Simulation summary

formula & symmetry & case & lab value & method & remark & result \\
\hline
CsCl-type CsAu & Pm-3m & - & Debye temperature 72 K (CsCl type, 4.2 K, from recoil-free fraction relative to metallic Au, at 1 bar, 197Au Mössbauer spectroscopy) & r2SCAN+rVV10 & - & Voigt-Reuss-Hill Poisson ratio ν$_{VRH}$ 0.269; longitudinal sound velocity v$_{l}$ (polycrystalline) 1.987 km s⁻¹; isotropic aggregate V$_{S}$ 1.117 km s⁻¹; Debye temperature from elastic constants 110.8 K \\
Ag2CoGe2O6 & Fdd2 & - & - & PBE+U & - & a-axis lattice constant 7.461 Å; unit-cell edge length b 22.24 Å; unit-cell edge length c 7.976 Å \\
LiAgGeS$_{3}$ & P2$_{1}$, #4 & +2% biaxial strain parallel to (001) & - & GGA-PBE & - & strain energy 3.404 meV atom⁻¹; average in-plane stress (σ$_{xx}$ + σ$_{yy}$)/2 (tensile > 0) 1.253 GPa \\
HfGeO$_{4}$ (hafnium germanate) & P$\bar{4}$m2, #115 & - & - & HSE06@PBE & - & calculated E$_{g}$ 2.37 eV \\
cubic double perovskite Ba$_{2}$ScTaO$_{6}$ & - & - & - & GGA-PBE & - & atomic volume 14.4 Å³/atom \\
2H-silicon carbide & P6$_{3}$mc, #186 & B4-type starting model & band gap 3.33 eV (2H) & PBE0@PBE & - & calculated E$_{g}$ 3.84 eV \\
SnC & P63/mmc & - & - & GGA-PBEsol & - & calculated E$_{g}$ 0.00 eV \\
TaNb$_{2}$N$_{3}$ & P$\bar{6}$m2, #187 & - & - & AM05 & doubtful: it includes the strain energy of another functional's geometry & formation energy from the elements -1.45 eV/atom \\